First-principles data

At the PBEsol level, orthorhombic GeNbV₄ [Cmmm] shows a calculated bandgap of 0.0 eV.
According to HSE06, yavapaiite-type GeO₈P₂Sr [C2/m] (-0.5% uniaxial strain along [010]) has a calculated bandgap of 6.5 eV.
At the HSE06 level, monoclinic ReSb₄V [Cm] shows a calculated bandgap of 0.0 eV.
At the DD-RSH-CAM level, TlGaF6 [R-3] shows a calculated bandgap of 8.4 eV.
At the HISS+SOC level, K2ThSnS4 [P2/m] (on the lattice of Rb2ThSnS4) shows a calculated bandgap of 2.3 eV.
At the HSE06 level, trigonal AlAs₃In₂ [P3̄m1] shows a calculated bandgap of 0.0 eV.
At the MS2 level, Cd2Zn2SeTe3 [Pmm2] shows a calculated bandgap of 1.0 eV.
At the evGW@r2SCAN level, orthorhombic BrCl₃PdRb₂ [Amm2] shows a calculated bandgap of 5.3 eV.
According to AM05, Li7TaO6 [R3] (-2.4% uniaxial strain along [0001]) has a calculated bandgap of 4.4 eV.
At the HLE17 level, rhombohedral CrF₆Y [R3̄] (-4.5% biaxial strain in the (0001) plane) shows a calculated bandgap of 3.1 eV.
According to WC, cubic NiPRh [F4̄3m] has a calculated bandgap of 0.0 eV.
At the PBEsol level, TaRuNiZn [F-43m] shows a calculated bandgap of 0.0 eV.